DFT results

## a-InGaZnO4, O atom (bonded to 2 Ga and 1 Zn; 2.66 Å from the defect) at interstitial H (charge -1; as H on metal; nearest metals Zn at 1.6 Å, In at 2.0 Å, Zn at 2.5 Å, Zn at 2.5 Å and Ga at 3.0 Å)
LAK on r2SCAN geometries results
remark: such values missed their lab check; a learned potential made the glass; usually not the lowest form at this charge
C_Q(¹⁷O): 3.97 MHz